Simulation summary

Task: estimate the r2SCAN result for (0001) cleavage through a layer of substitutional Mn on Ru sites in ruthenium [P6_3/mmc] (Mn coverage 3.95 atoms nm⁻² or 1 per 4 primitive 1×1 cells, no net cell charge, cleavage through a 2.13 Å interlayer gap) (remark: r2SCAN probably overstates the clean faces' magnetism).
Answer: maximum local magnetic moment at a rigid opening of 0.25 Å 3.34 μ_B, maximum local magnetic moment at a rigid opening of 0.45 Å 3.46 μ_B, maximum local magnetic moment at a rigid opening of 0.56 Å 3.50 μ_B, maximum local magnetic moment at a rigid opening of 0.65 Å 3.53 μ_B, maximum local magnetic moment at a rigid opening of 0.9 Å 3.58 μ_B and maximum local magnetic moment at a rigid opening of 1.4 Å 3.64 μ_B

Task: estimate the PBEsol on rescaled r2SCAN geometries result for a free-standing 2.32 nm thick (0001) film of Ti [P63/mmc] (10 atomic layers) (remark: functionals differ widely on its moments).
Answer: max. site magnetic moment 0.12 μ_B, lowest signed atom-resolved magnetic moment (positive along the largest moment) -0.02 μ_B and net total of the atom-resolved magnetic moments (10-atom cell) 0.20 μ_B

Task: estimate the r2SCAN result for a free-standing [2-1-10] nanowire (d = 0.97 nm) of vanadium disilicide [P6_222] (modeled as a periodic V9Si18 cell of 27 atoms) (remark: partly reconstructed from the ideal cut; magnetic here, unlike the bulk, perhaps spuriously).
Answer: max. site magnetic moment 1.73 μ_B, lowest signed atom-resolved magnetic moment (positive along the largest moment) -0.53 μ_B and net total of the atom-resolved magnetic moments (27-atom cell) 4.92 μ_B

Task: estimate the r2SCAN result for cleavage on the (211) plane of CaO [Fm-3m] (cut between atomic planes 0.98 Å apart, with Ca and O outermost on both sides).
Answer: maximum local magnetic moment at a rigid opening of 3.6 Å 0.24 μ_B and maximum atomic moment m_max in the large-separation limit of rigid cleavage 0.38 μ_B